Calculated properties

Mg2SiSe4 [Pnma], temperature: 300 by HSE06 -> κph at room temperature along the most thermally conductive direction, from the BTE at the HSE06 level 3.75 W m-1 K-1, isotropic average of κl at room temperature in the absence of isotopic disorder (HSE06 Boltzmann transport calculation) 2.71 W m-1 K-1, 4ph share of the total scattering rate of heat-carrying phonons at room temperature (HSE06 phonon BTE) 6.1 %, phonon MFP at 50% of cumulative κL at room temperature from the HSE06 Boltzmann transport equation 30.9 nm, HSE06 lattice thermal conductivity in the a direction at room temperature from the phonon BTE 1.83 W m-1 K-1, lattice thermal conductivity along the b axis at room temperature from the Boltzmann transport equation with HSE06 2.36 W m-1 K-1
CuIn2AsS2 [I-4m2] by HSE06 -> κph at room temperature along the most thermally conductive direction, from the BTE at the HSE06 level 6.95 W m-1 K-1